Computed values

bare RuAl (110) substrate, F atom (in FS; bonded to S) of reacted SF4 (split into FS (on Ru), F (on Al) and 2 × F (on Al and Ru)), at a coverage of 1.00/nm² | RPBE ΔSCF on r2SCAN+rVV10 geometries (remark: not checked against measurements; other products may be lower) | ΔE_B(F 1s) + Φ(adsorbate-free surface), relative to the average over 4 F bonded to S in gaseous SF4 -5.53 eV
adsorbate-free Ir (111) facet, surface Ir atom (bonded to 9 Ir, and to C of the adsorbate; 0.1 Å above the adsorbate-free surface's top heavy atom; one of 2 alike) beside intact adsorbed CH2, at a coverage of 0.98/nm² | r2SCAN on r2SCAN+rVV10 geometries (remark: at best metastable, as a reacted form is lower) | Bader charge on Ir in the ground state 0.05 e | q_Bader(Ir) with the core hole (hole charge included) -0.12 e
N2O* → NO* + N* on Rh(111) precovered with 9.9 CO/nm², slab area 1.01 × 10⁻¹⁴ cm² per cell | rev-vdW-DF2 (remark: the barrier may be too high, as the path starts above the reactants' lowest state; the barrier may be too low, as DFT didn't follow the whole path; an earlier saddle may be higher) | breaking N–N bond length in the transition state 2.10 angstrom | magnitude of the imaginary frequency at the transition state in the rigid-slab approximation 31 cm^-1 | net adsorbate charge at the transition state from Bader analysis -0.29 e | zero-point energy correction to the forward activation energy -0.07 eV
cubic Y2O3 in Ia-3, Cl on O's site, charge 0, spin 1/2, about C1 symmetry, nucleus: O with 4 Y at 2.22 to 2.30 Å, 4.24 Å from the atom with the most spin | HSE | p-orbital spin population in the atom's PAW sphere 0.008 electrons
bare monoclinic-phase HfO2 (001) substrate, surface Hf atom (bonded to 5 O, and to F of the adsorbate; 0.8 Å below the adsorbate-free surface's top heavy atom) beside intact adsorbed XeF2, at a coverage of 0.95/nm² | HSE06 ΔSCF on r2SCAN+rVV10 geometries (remark: its lab check passed, but had no case like this; the surface is metastable, as it has a lower form; its calibration, in a metal, may not carry over; at best metastable, as a reacted form is lower; less sure for a transition metal in a compound) | Hf 4f7/2 BE (vs. E_vac of the adsorbate-free surface, one-point calibration to experiment) 22.28 eV
the gas-phase ligand exchange Pt(acac)2 + SiH2I2 → Pt(acac)I + SiH2IOC(CH3)(CHC(CH3)(O)), acac: acetylacetonate | transition-state theory with Eckart tunneling on ωB97M-V//ωB97X-D3(BJ) (remark: not checked against measurements; a lower saddle may exist; the pair may be trapped as a complex) | log₁₀ reaction probability per collision (100 °C, high-pressure limit) -20.3 | log₁₀ reaction probability per collision (200 °C, high-pressure limit) -17.2 | log₁₀ reaction probability per collision (300 °C, high-pressure limit) -15.2 | log₁₀ reaction probability per collision (400 °C, high-pressure limit) -13.8
bare monoclinic-phase ZrO2 (-111) substrate, F atom (in C4F4; bonded to C; F-C 1.30 Å) of reacted hexafluorobutadiene (split into C4F4 (on O and Zr) and 2 × F (on Zr)), at a coverage of 0.75/nm² | r2SCAN ΔSCF on r2SCAN+rVV10 geometries (remark: not checked against measurements; other products may be lower) | E_B(F 1s) minus E_B of F bonded to C in gaseous C4F6 (F–C 1.31 Å) -1.46 eV | initial-state part of the F 1s shift (relative to F bonded to C in gaseous C4F6, F-C 1.31 Å) 0.15 eV | final-state (screening) part of the F 1s shift (relative to F bonded to C in gaseous C4F6, F-C 1.31 Å) -1.61 eV
monoclinic Ga2O3, Cl_O–N_O complex, charge +1, spin 1/2, on the O site with 3 Ga at a mean 1.91 Å and the O site with 3 Ga at a mean 1.87 Å, about C1 symmetry, nucleus: Ga with 3 O at 1.83 to 1.86 Å and 1 N at 1.90 Å, 1.9 Å from the atom with the most spin | DD-PBE0 on HSE06 geometries | ⁶⁹Ga quadrupole coupling constant 13.9 MHz | Voronoi spin population of the atom -0.002 electrons
one Ti atom on free-standing pristine monolayer 1H-WSe2, at 4% biaxial tension | HSE06+rVV10 on r2SCAN+rVV10 geometries (remark: not checked against measurements; may not be converged; assumes that the spin changes freely; at its deepest site the atom has taken the place of one W, which it pushed off) | activation energy for penetration of the sheet from its lowest-energy site 2.60 eV
OsSi in Pm-3m, free-standing 0.48 nm diameter [110] nanowire, wire stoichiometry Os3Si3, 6 atoms in the 1D unit cell | r²SCAN (remark: this method missed its lab check on elements' work functions; partly reconstructed from the ideal cut; counted from a Fermi level inside its gap) | work function 4.56 eV
β-phase Ga2O3 (C2/m) doped on Ga sites to Ce/(Ce + Ga) = 1.67 at.% (6.3×10²⁰ Ce atoms/cm³), neutral dopant in a periodic supercell, site coordinated by 6 O, undoped r2SCAN lattice parameters, without SOC | TASK on r2SCAN geometries (remark: not checked against measurements; dopant states pin the Fermi level, so the carrier count is an estimate) | mean energy of the minority-spin Ce f level in the conduction band (above the valence band edge) 6.26 eV | bottom of the minority-spin Ce f level in the conduction band (above the valence band edge) 6.08 eV | top of the minority-spin Ce f level in the conduction band (above the valence band edge) 6.59 eV | filling of the minority-spin Ce f level in the conduction band 0.0 % | share on Ce of the minority-spin Ce f level in the conduction band 87 %
WC in P-6m2, Ti migration by the vacancy mechanism, on W's site, paired with a vacancy of W | r²SCAN (remark: this method missed its lab check; may not be converged with the cell's size) | diffusion activation energy at constant vacancy concentration 3.46 eV
reaction Hf(N(CH3)2)3(NH2)(Cp)* → Hf(HN(CH3)2)(N(CH3)2)2Cp(NH)* on Hf/N-terminated HfN(100) | rev-vdW-DF2 (remark: a much lower path may exist) | N-H bond length in the transition state (breaking bond) 1.29 angstrom | TS N···H distance (bond formation) 1.35 angstrom | magnitude of the imaginary frequency at the transition state in the rigid-slab approximation 1299 cm^-1 | net adsorbate charge at the transition state from Bader analysis -0.86 e | zero-point energy correction to the forward activation energy -0.17 eV
amorphous In-Ga-Zn oxide (In:Ga:Zn = 10:1:1), O atom (bonded to 3 In and 1 Zn at 1.95 to 2.50 Å), defect-free, quenched sample 6 | HSE06 on r2SCAN geometries (remark: such values missed their lab check; a learned potential made the glass) | nuclear quadrupole coupling constant C_Q of ¹⁷O 4.49 MHz
bilayer of a-ZrO2 on top of a-SiO2, interstitial H (charge +1; 0.9 Å into the amorphous ZrO2 from the interface; nearest its centre are H at 0.0 Å, O at 1.0 Å and O at 2.5 Å) in a stack | PBEsol on HSE06 geometries (remark: atoms' shifts narrowly missed their lab check; one small model of the interface; includes a wider rearrangement of the stack) | Zr 3d ΔBE due to the defect (initial state, single atom, r = 3.1 Å from the defect centre) 0.05 eV | defect-induced ΔE_B(O 1s) (initial state, averaged over 2 atoms 3.2 Å from the defect center, lower of 2 distinct values there) 0.14 eV | average initial-state O 1s BE shift due to the defect for the 2 atoms in the higher-valued of 2 groups 3.2 Å from its center 0.21 eV | Si 2p ΔBE due to the defect (initial state, single atom, r = 3.2 Å from the defect centre) 0.15 eV | O 1s ΔBE due to the defect (initial state, single atom, r = 3.5 Å from the defect centre) 0.24 eV | O 1s ΔBE due to the defect (initial state, single atom, r = 3.6 Å from the defect centre) 0.06 eV
gas-phase reaction Ir[MeC(NMe)2](CO)2 + H → Ir(CH3NC(CH2)NCH3)(CO)2 + H2, Me-amd: N,N'-dimethylacetamidinate | ωB97X-D3(BJ) | length of the reacting C–H bond in the first reactant 1.10 angstrom | Mayer bond order of the reacting C-H bond in the first reactant 0.94 | atomic charge of Ir in the first reactant from Hirshfeld population analysis 0.06 e | q_Hirshfeld(C) at the reaction site in the first reactant -0.10 e
interstitial H near the interface of nitrided SiO2 on Si(110), 0.5 Å from interface 1 in a-SiO2, bonded to 1 N for q = +1 and to 1 Si for q = -1 | HSE (remark: one site in one model; the H stays a proton, with its electrons on the stack's own atoms; this method missed its lab check) | isotropic HFCC (29Si) of the atom with the largest spin population, charge state 0 -112.7 MHz
Mo(110), with half a layer of O in threefold hollows (2×1), gain peak (mostly the N-H stretch of NH bonded to two Mo and N) in the infrared difference spectrum (after less before, reacting groups only, field normal to the surface, 20 cm-1 line width) of the step N2H4 → NHNH2* + H* (N2H4 dissociates at a bond to H), 1.1 nm² cell | r2SCAN+rVV10 (remark: not checked against measurements; the product may have lower forms) | IR intensity gain per cell, expressed as a single line of equal peak height 2.4 km/mol
o-Hf0.5Zr0.5O2 (Pca2₁, polar), biaxially strained (-3%) (011) film, single Hf16Zr16O64 SQS, coherent polarization reversal by exchange of the polar and nonpolar spacer layers | DFT-LDA (remark: the same calculation in r2SCAN+rVV10 missed its lab check; real films switch at far lower fields) | homogeneous-switching coercive field from the path's steepest slope, forward 10.7 MV/cm | intrinsic E_c from the steepest slope of the path (backward) 10.7 MV/cm
(101)-oriented alpha-cristobalite SiO2 with 4.9 Q3 Si-OH surface sites per nm², band of the C-C stretch of CH3 bonded to C (mixed with the C-C stretch of CH2 bonded to C and Si; one mode per cell) at the reacting site after the step O-H* + Si(nPr)(OMe)3 → O-Si(nPr)(OMe)2* + MeOH, computational cell 1.6 nm² in area | GGA-PBEsol (remark: the product may have lower forms) | average length of the stretching bonds 1.519 angstrom
reaction Co(CO)3(NO)* → Co(CO)3* + NO* on Si-terminated CoSi2(111) precovered with 5.4 CH3 per nm², slab area 1.12 × 10⁻¹⁴ cm² per cell | harmonic transition-state theory on rev-vdW-DF2 (remark: this method missed its lab check on clean surfaces' barriers; the surface itself rearranges; any barrier to entering the layer is left out; may be too fast, as any rise to the separated fragments isn't counted) | log10 of the unblocked reaction probability per gas-surface encounter at 300 °C (no blocking by the layer) -0.7
wurtzite AlN in P63mc, C_N–Ca_Al complex, most stable geometry for each charge state | HSE (remark: the pair may not be bound; not checked against measurements) | P_min (q = -2, E_F at VBM), lowest principal value of the elastic dipole tensor P_ij (P > 0 for expansion) 2.4 eV | middle of the three eigenvalues of the elastic dipole P, charge state q = -2, Fermi level pinned at the VBM, P > 0 for expansion 34.9 eV | largest elastic dipole eigenvalue at charge -2, Fermi energy at the valence-band maximum (positive if the lattice expands) 34.9 eV
interstitial O near the interface of Si4O5N2 on Si(001), 0.1 Å into the amorphous Si4O5N2 from interface 1, bonded to 2 Si at charge 0, bonded to 2 Si at charge -2 | HSE (remark: one site in one model; its rebonding leaves an atom further out short of a bond; this method missed its lab check) | spacing of the (q/q−1) and (q+1/q) charge transition levels, U_eff = ε(q/q−1) − ε(q+1/q), at q = -1 -3.25 eV
magnesium and silicon co-doped Al0.67Sc0.33N, rocksalt phase, at 8.33% and 8.33% of the cation sites, respectively, σ = 0, single SQS configuration, Al24Sc16Si4Mg4N48 | r²SCAN (remark: the same calculation in r2SCAN+rVV10 missed its lab check) | relative energy with respect to the wurtzite phase 174.3 meV per formula unit
oxidative reaction of CH3C(O)OOH with the Ge–Ge linkage of Ge(OH)F2–GeH3 (a molecular model of germanium) in aqueous medium, 3 further explicit waters, etchant at 1 mol/L, a second alternative to the lowest path found, multistep oxidation | LC-ωPBE-D3(BJ)/SMD//B3LYP-D4 (remark: this method missed its lab check; rough, as a constrained structure stands in for a saddle; ωB97M-V's barriers for Ge and SiGe are far above those from measured etch rates) | Gibbs free energy barrier at 25 °C (largest rise from the reactants or any preceding minimum) 131.4 kJ mol⁻¹
3C-SiC(001) (2×1), H-covered apart from the site, reaction H2(g) + Cl* → H* + HCl(g) (exchange with a surface group; the two bonds swap partners) at a surface Si atom, H bonded to a neighbouring Si, A = 1.52 nm² per cell | r2SCAN+rVV10 | R(H-Si) in the transition-state geometry, new bond 1.76 angstrom | R(H-Cl) in the transition-state geometry, new bond 1.84 angstrom | R(H-H) in the transition-state geometry, bond broken 0.84 angstrom | R(Si-Cl) in the transition-state geometry, bond broken 2.63 angstrom | lower-bound estimate of the transition structure's imaginary frequency 478 cm^-1
reaction Ru(Me-amd)2(CO)2* → Ru(Me-amd)2(CO)* + CO* on Ru(0001) precovered with 15.7 Zn per nm², 1.59 nm² cell, Me-amd: N,N'-dimethylacetamidinate | RPBE//rev-vdW-DF2 | E_TS − E(gas-phase reactant) 3.00 eV
In-Ga-Zn oxide (amorphous, 1:4:1 metal atomic ratio), O atom (bonded to 3 Ga; to 2 Ga without the defect; 3.47 Å from the defect) at an O vacancy (charge 0; the missing O was bonded to 3 Ga; nearest metals Ga at 1.4 Å, Ga at 1.7 Å, Ga at 2.0 Å, Ga at 3.3 Å and Ga at 3.7 Å) | LAK on r2SCAN geometries (remark: such values missed their lab check; a learned potential made the glass; includes a lasting rearrangement of the glass) | nuclear quadrupole coupling constant C_Q of ¹⁷O 5.16 MHz
saddle point for the gas-phase SiH3N(CH3)2 + CH3CH2OH → SiH3OCH2CH3 + HN(CH3)2 protonolysis reaction, S = 0 pathway | ωB97X-D3(BJ) | H-N distance (forming bond) 1.25 angstrom | Mayer bond order of the forming H-N bond 0.50
ZrHfO4 in Pc, N_O–Si_Hf complex, polar orthorhombic phase, Hf and Zr in alternate (001) planes, charge 0, spin 1/2, on the O site with 2 Hf and 1 Zr at a mean 2.11 Å, about C1 symmetry, nucleus: O with 2 Zr at 2.11 to 2.34 Å and 2 Hf at 2.15 to 2.22 Å, 2.9 Å from the atom with the most spin | HSE (remark: this charge is never the stable one) | p-orbital spin population in the atom's PAW sphere 0.013 electrons
polar Pca2_1 HfO2(001) slab between the (110) faces of two tungsten electrodes shorted together, 8 cation planes thick, bcc W strained to fit the film, abrupt single-domain model, polarization counted from cubic fluorite, with 1/2 O removed and 1/2 N added for each outermost cation at its top interface, polarized away from the top interface | PBEsol on r2SCAN+rVV10 geometries (remark: not checked against measurements; includes any change in the interface's reconstruction) | energy change from the stoichiometric interface (relative to O2 and N2 at 0 K, uncorrected) 1.84 eV per O replaced
V_C near the nitrided SiO2/4H-SiC interface on the polar faces, 3.8 Å into the 4H-SiC from interface 1, the Si face, (0001), of 4H-SiC against nitrided SiO2, at a site bonded to 4 Si | HSE (remark: one site in one model) | integrated spin density in charge state 0 0.00 Bohr magnetons | minimum Si–Si distance across the vacancy (q = 0) 2.71 angstrom